DFT results

At the r2SCAN+rVV10 level, monoclinic ordered AgHg₂CdInTe₀.₅S₄.₅ (space group C2) shows a bulk modulus K of 54 GPa. At the r2SCAN+rVV10 level, TaO(BO3) (space group Imma) shows a formation enthalpy of -2.84 eV atom⁻¹. At the HSEsol level, tetragonal SrAu₂O₄ (space group I4₁/a) shows a net magnetic moment μ of 0.00 μ_B/atom. At the r2SCAN+D4 level, trigonal GaMoTe₃ (space group P3) shows an average volume per atom of 28.8 Å3/atom. According to r2SCAN+rVV10, orthorhombic ZnInO(PO₄) (space group Pnnm) has a ρ_calc of 4.56 g/cc, an energy relative to the most stable decomposition products of 92 meV/atom and a cohesive energy of the solid of 4.82 eV atom⁻¹. According to DFT-r2SCAN, hexagonal Ag₃₅Se (space group P-6m2) has an average volume per atom of 17.5 Å3/atom. At the DFT-r2SCAN level, the (11-23) face of rhombohedral Pb₂GaTaO₆ (space group R3) shows a surface energy γ of 0.96 J/m^2. According to DFT-r2SCAN, monoclinic Si₂O₃S₂ (space group C2/c) has a theoretical band gap Eg of 2.21 eV. According to r2SCAN+U, monoclinic Mg₃Co₂Mn₂O₈ (space group C2/m) has a theoretical minimum vertical gap between the valence and conduction bands of 1.98 eV. According to DFT-r2SCAN, the (061) face of orthorhombic Fe₂SiB₂ (space group Cmmm) has a surface energy γ of 1.44 J/m^2. According to DFT-PBEsol, Ti₂AuC MAX phase has a shear modulus μ of 65 GPa and a Young's modulus (Y) of 174 GPa. At the DFT-r2SCAN level, the (01-18) face of rhombohedral TaW₂Mo₂ (space group R-3m) shows a work function Φ of 4.46 eV.